Calculated properties

1. Ni5Pd2PtSi4 (space group Pm, No. 6), As-for-Si substitution (As_Si) (next to 5 Ni, 2 Pd and 2 Pt), site fraction 1/8: optB86b-vdW density of states within about 0.4 eV of the Fermi level 0.257 states/eV per atom
2. ordered In0.75Al0.25P (space group R-3m, No. 166), neutral H interstitial (H_i), supercell size: 32 atoms, reference: pure elements: GGA-PBEsol defect formation energy 0.3 eV
3. ordered HfS0.5Se1.5 (space group P3m1, No. 156), neutral vacant S site (Va_S), supercell size: 24 atoms, reference: pure elements: rev-vdW-DF2 defect formation energy 4.4 eV
4. potassium lanthanum sulfide (KLaS2) (space group R-3m, No. 166): mBEEF (remark: doubtful: it includes the strain energy of another functional's geometry) energy of formation -2.2 eV/atom
5. AsBiMg2O6 (space group Cmcm, No. 63), S-for-O substitution (S_O) (4-fold site), site fraction 1/24: SCAN+rVV10 calculated widest gap near the Fermi level 3.078 eV, calculated gap between filled and empty levels 3.078 eV
6. BaHfO8V2 (space group P-3m1, No. 164), Mo-for-vanadium substitution (Mo_V), site fraction 1/6: MS0 net spin moment of the cell 0.998 μB, largest spin moment on one atom 0.236 μB
7. Ca2MgS3 (space group Immm), (010) surface, 13.8 Å film: rMS-RPBEl calculated smallest direct gap 3.205 eV
8. MgNNiRh2 (space group P4/mmm, No. 123), neutral vacant Mg site (Va_Mg), 30-atom supercell: r²SCAN density of states within about 0.4 eV of the Fermi level 0.723 states/eV per atom